compound; system; theory; remark; energy to split into adsorbed clusters of 2 and 2 atoms [eV]
Sn_4 cluster on α-cristobalite SiO₂(101) (2.4 OSiMe3/nm², 2.4 OH/nm²); lowest form found, unreacted with the surface; rev-vdW-DF2; "the same calculation in r2SCAN+rVV10 missed its lab check; may include a change of the surface itself"; 3.38